## beta-Si$_{3}$N$_{4}$, pair made of the oxygen interstitial and the oxygen interstitial, M$_{tot}$ = 0 μ_B at q = 0, M$_{tot}$ = 1 μ_B at q = -1, metastable state at q = -1
DD-r2SCAN results
remark: a lower electronic state was found; such values missed their lab check
relaxation energy (charge 0, from the geometry of charge -1): 1.39 eV
Huang Rhys factor (charge 0, from the geometry of charge -1): 30
effective phonon energy (charge 0, along the 0/-1 configuration coordinate): 42 meV
relaxation energy (charge -1, from the geometry of charge 0): 1.42 eV
Huang Rhys factor (charge -1, from the geometry of charge 0): 29
effective phonon energy (charge -1, along the 0/-1 configuration coordinate): 44 meV

## GaP, phosphorus on the gallium site, net magnetization 1 μB (q = +1), 0 μB (q = 0)
HSE06 results
remark: such values missed their lab check
relaxation energy (charge 0, from the geometry of charge +1): 0.37 eV

## cubic Y$_{2}$O$_{3}$, substitutional bismuth on the yttrium site, 6-coordinate Y site, mean Y–O bond length 2.28 Å, spin-only moments 1 μB (charge -1) and 0 μB (charge -2), charge -1 in a higher-lying local minimum
HISS results
remark: one charge is never the lowest (negative U); such values missed their lab check
relaxation energy (charge -1, from the geometry of charge -2): 1.17 eV
Huang Rhys factor (charge -1, from the geometry of charge -2): 46
effective phonon energy (charge -1, along the -1/-2 configuration coordinate): 21 meV
relaxation energy (charge -2, from the geometry of charge -1): 1.27 eV
Huang Rhys factor (charge -2, from the geometry of charge -1): 49
effective phonon energy (charge -2, along the -1/-2 configuration coordinate): 22 meV

## AlN, substitutional carbon on the aluminum site, net magnetization 0 μB (q = +1), 1 μB (q = 0)
HSE06 results
remark: such values missed their lab check
relaxation energy (charge +1, from the geometry of charge 0): 1.43 eV